First-principles data

- polar Pca2₁ orthorhombic ZrO2, σij = 0 for all components: r2SCAN+rVV10 mean Born effective charge of Zr 5.38 e, mean Born effective charge of O -2.69 e